DFT results

| formula | symmetry | theory | mean electron mass [electron masses] | lab value |
|---|---|---|---|---|
| LaMg2I7 | #11 | r²SCAN | 1.51 | - |
| MgZn2As2 | #164 | r²SCAN | 0.19 | - |
| indium(II) sulfide | #12 | r2SCAN+rVV10 | 0.32 | InS (orthorhombic, Pnnm): electron mass 0.4 m_e |
| LiGeBr3 | R3c | r2SCAN+rVV10 | 0.98 | - |
| SrCu2SiSe4 | #23 | GGA-PBE | 0.40 | - |
| Li5AsO5 | C2/m | r²SCAN | 0.64 | - |
| Bi3O2SBr3 | #99 | r2SCAN+rVV10 | 0.36 | - |
| Ga2Si2O7 | #12 | r²SCAN | 0.41 | - |